cubic BAs [F-43m], interstitial C by r2SCAN => nearest-neighbour C–B distance, charge state 0 1.52 Å, nearest-neighbour C–B distance, charge state -1 1.50 Å
zinc-blende BP [F-43m, No. 216], C_{i} by HSE06 => nearest-neighbour C–B distance, charge state +1 1.44 Å, nearest-neighbour C–B distance, charge state -1 1.54 Å